Ti3Nb3Al2C4 (P3m1); AM05 (remark: doubtful: it includes the strain energy of another functional's geometry); E_form: -0.75 eV atom⁻¹
TiSn3C4 (P3m1); PBEsol; E_form: 0.57 eV atom⁻¹
LaAu2ZnGa2 (P-3m1); HSE06; E_form: -0.58 eV atom⁻¹
trirubidium arsenate (P63); r2SCAN; E_form: -1.78 eV atom⁻¹ [experiment: Rb3AsO4 (phase not stated): formation enthalpy = -1669 kJ/mol (single crystal, 298.15 K)]
KSeBiS (Cm); PBEsol; E_form: -0.71 eV atom⁻¹
TaMo3C2N2 (P3m1); PBEsol; E_form: -0.44 eV atom⁻¹
Sc2AuGa3 (P3m1); HSE06; E_form: -0.74 eV atom⁻¹
Li2LaScTe4 (P2/m); PET-MAD-S 1.6 (machine-learned potential); E_form: -1.48 eV atom⁻¹